DFT results

* the Σ5 (210)[001] symmetric tilt grain boundary in C11b WSi2: DFT (PBEsol) (remark: not checked against measurements) work of separation 3.83 J m-2
* the bcc Mo(110) / 45.2 O atoms per nm² / fcc Cu(111) junction, listed from the bottom up, matched at 11:14 surface cells, strained by up to 1.7%, each crystal's close-packed rows turned from the last one's by 4°: DFT (PBEsol) (remark: the same calculation in r2SCAN missed its lab check; an idealized interface; a lower structure may exist) W_sep at the weakest cut 0.72 J m-2
* Σ93 (825)[11-2] symmetric tilt grain boundary in fcc Cu: r2SCAN meta-GGA (remark: not checked against measurements) work of separation 2.90 J m-2
* Σ67 (337)[1-10] symmetric tilt grain boundary in rock-salt TaC: RPBE (remark: not checked against measurements) work of separation 3.47 J m-2